Calculated properties

At the r²SCAN level, Y<sub>5</sub>NiAg<sub>4</sub> in P4/mmm shows a mean atoms-in-molecules (AIM) basin volume for Y of 16.9 Å³, a mean atoms-in-molecules (AIM) basin volume for Ni of 25.4 Å³ and a mean atoms-in-molecules (AIM) basin volume for Ag of 29.7 Å³.
According to r²SCAN, HoNiAl in P-62m has a modulus of rigidity of 38.6 GPa, an E of 103 GPa, a Poisson ratio of 0.33, a mass per unit volume of 7.87 g cm⁻³, a bulk modulus of 103 GPa and a universal anisotropy index A^U of 1.6.
At the r²SCAN+U level, Cs2Cu3TiF12 in P21/c shows a largest local spin moment inside an integration sphere of 0.80 μB, an average spin splitting in the highest 1 eV of occupied states of 0.011 eV and an average spin splitting within 1 eV above the conduction band minimum of 0.002 eV.
At the r²SCAN level, CaPt<sub>2</sub>O<sub>6</sub> in P-31m shows a DOS at E<sub>F</sub> with SOC of 0.79 per eV per atom and an E<sub>coh</sub> (SOC) of 4.44 eV per atom.
According to r²SCAN, Sr<sub>2</sub>Pd<sub>3</sub>CuGe<sub>4</sub> in P-4m2 has an abs(C<sub>Q</sub>) for Cu of 3.61 MHz and a highest zero-field quadrupole resonance frequency of the Cu nuclei of 1.80 MHz.
At the r²SCAN level, Mg<sub>2</sub>Co<sub>3</sub> in C2/m shows a NN Co–Co separation of 2.34 angstrom, a shortest Mg–Co bond length of 2.66 angstrom and a NN Mg–Mg separation of 2.72 angstrom.
According to r²SCAN+rVV10, Rb<sub>2</sub>ZnSiTe<sub>4</sub> in I-42m has an energy separation between the two highest valence bands of 0.00 eV.
At the r²SCAN+rVV10 level, C<sub>4</sub>H<sub>6</sub>O<sub>7</sub>Sr in P2<sub>1</sub> shows an elastic stiffness C46 of 2.8 GPa.
At the r²SCAN level, HfZrTa<sub>2</sub>Sn<sub>2</sub> in I4mm shows a formation energy of -0.34 eV per atom.
According to r²SCAN, Sc2CuSi3 in Fmmm has a D(E<sub>F</sub>) of 0.29 per eV per atom.
According to r²SCAN+rVV10, RbAgAuBr6 in P1 has a shortest Au–Br bond length of 2.43 angstrom, a shortest Ag–Br bond length of 2.52 angstrom and a shortest Rb–Br bond length of 3.38 angstrom.
According to r²SCAN, LaYPdGa in Amm2 has a calculated electronic band gap of 0.00 eV.
At the r²SCAN level, RaZrSi3O9 in P-6c2 shows a volume per atom of 14.6 Å^3/atom.
According to r²SCAN+rVV10, La<sub>6</sub>Bi<sub>3</sub>As<sub>2</sub>Te in C2/m has a principal EFG component V<sub>zz</sub> at the As site of -1.01 ×10²¹ V/m², a η<sub>Q</sub>(As) of 0.23, an abs(C<sub>Q</sub>) for As of 7.58 MHz, a highest zero-field quadrupole resonance frequency of the As nuclei of 3.82 MHz, a principal EFG component V<sub>zz</sub> at the Te site of -2.43 ×10²¹ V/m² and a η<sub>Q</sub>(Te) of 0.29.
According to r²SCAN, Ra<sub>2</sub>GdNbO<sub>6</sub> in Fm-3m has a m<sub>e</sub>* of 0.68 m_0.
According to r²SCAN, Nb<sub>2</sub>O<sub>2</sub>F<sub>3</sub> in C2/c has a shortest Nb–O bond length of 1.96 angstrom and a shortest Nb–F bond length of 2.08 angstrom.